Calculated properties

We ran DFT (PBEsol) on Si transport along the Σ11 (113)/[1-10] symmetric tilt grain boundary in face-centred cubic Ir (remark: the same calculation in r2SCAN missed its lab check) and found that its substitutional Si energy relative to the most stable Si site there is 0.00 eV and its relative stability of the Si_Ir–V_Ir pair (energy above the most stable Si state there) is 1.41 eV. When wurtzite GaN with Zn on 25% of the cation sites and Sn on 25% of the cation sites (stress-free, one quasi-random Ga24Zn12Sn12N48 cell) is calculated with r2SCAN+rVV10, the V per cation is 24.70 Å³, the lattice constant ratio (c/a) is 1.624 and the average internal structural parameter u is 0.3770. When an O atom (neighbours Zn at 2.05 Å (which has 4 O), In at 2.09 Å (5 O), In at 2.22 Å (6 O), In at 2.22 Å (6 O); 3.5 Å from the defect) at an O vacancy holding one H (charge -1; as H on metal; the missing O was bonded to 2 In and 1 Zn; nearest metals In at 1.4 Å, In at 2.0 Å, Zn at 3.1 Å, Zn at 3.2 Å and In at 3.7 Å) in amorphous In-Zn oxide (In:Zn = 2:1) is calculated with HSE06 ΔSCF on r2SCAN geometries (remark: not checked against measurements; a learned potential made the glass; metals trap two of the electrons, and in HSE06 such forms are almost never as stable as charge +1; includes a lasting rearrangement of the glass; without the cell's charged background, about 0.2 eV higher per unit of positive charge), the E_B(O 1s) − ⟨E_B(O 1s, defect-free film)⟩ is 0.08 eV. We ran r2SCAN molecular dynamics on the recoil ejection of AlF from the surface of reconstructed a-Al2O3 surface with OH, where F has displaced OH at 5.4 per square nanometre (AlF (bridging ligands included) given a 21.57 eV kick normal to and out of the surface, 3 Al-O and 1 F-Al bonds to the surface, Al lying 2.24 Å below the top atom, 1.11 nm² lateral cell, 0 K, one MD run, desorbing fragment = kicked atoms with retained ligands, minus any fragments that broke loose) (remark: a learned potential made the glass) and found that its fragment rise at 5.72 fs is 0.54 Å, its fragment rise at 11.66 fs is 1.07 Å, its fragment rise at 16.81 fs is 1.50 Å, its fragment rise at 24.27 fs is 2.08 Å, its fragment rise at 30.82 fs is 2.52 Å and its fragment rise at 39.83 fs is 3.04 Å. When breaking of the Hf-O bond of HfF3-OSi(OH)3 by water in aqueous solution (a model cluster for hafnium silicate) (hydrolysis in pure water, 3 additional explicit water molecules) is calculated with r2SCAN-D4/SMD//B3LYP-D4 (remark: this method missed its lab check; includes the metal's uptake of water; the metal may hold too few waters; forms with a further bridge, which can be much lower, were left out), the ΔG‡ (Hf–O cleavage, 25 °C, vs. separated reactants) is -33.9 kJ/mol. When an In atom (neighbours O at 2.08, 2.09, 2.12, 2.14 and 2.22 Å; nearest metal Zn at 2.96 Å) in amorphous oxide with a metal composition of In:Ga:Zn = 1:1:4 (pristine, quenched model 5) is calculated with r2SCAN meta-GGA (remark: not checked against measurements; a learned potential made the glass), the initial-state ΔBE(In 1s) vs. the In mean in the defect-free film is -0.02 eV. We ran LAK on r2SCAN geometries on an O atom (bonded to 2 In and 1 Ga; 3.96 Å from the defect) at interstitial H (charge -1; as a hydroxyl; nearest metals Ga at 2.3 Å, Zn at 2.5 Å, Ga at 2.5 Å, Ga at 2.8 Å and Zn at 3.0 Å) in amorphous oxide with a metal composition of In:Ga:Zn = 1:1:2 (remark: such values missed their lab check; a learned potential made the glass; metals trap two of the electrons, and in HSE06 such forms are almost never as stable as charge +1; includes a lasting rearrangement of the glass) and found that its electric quadrupole coupling constant C_Q of the O-17 nucleus is 3.79 MHz. When the gas-phase ligand exchange MgCp2 + Al(CH3)3 → Mg(CH3)Cp + Al(CH3)2Cp is calculated with CCSD(T)//ωB97X-D3(BJ) (remark: not checked against measurements), the reaction enthalpy ΔH_r (298 K) is 95.3 kJ/mol.